Simulation summary

[HSE06 on r2SCAN geometries] amorphous form of InGaZnO4, Ga atom (bonded to 5 O; 3.95 Å from the defect) at an O vacancy (charge +2; the missing O was bonded to 1 Ga and 2 Zn; nearest metals Zn at 2.2 Å, Ga at 2.5 Å, Zn at 2.8 Å, Ga at 3.1 Å and Ga at 3.5 Å) (remark: such values missed their lab check; a learned potential made the glass): quadrupole coupling C_Q of ⁷¹Ga = 25.1 MHz